SiO2 on Si(001) (model 2), Si atom (bonded to 3 O at 1.62 Å and 1 Si at 2.44 Å; 1.1 Å from the defect's centre; 2.3 Å into the amorphous SiO2 from the interface) at an O vacancy (charge 0; 1.4 Å into the amorphous SiO2 from the interface) in a stack; HSE06 (remark: one small model of the interface); IAO-derived net atomic charge q(Si) in the ground state: 1.48 e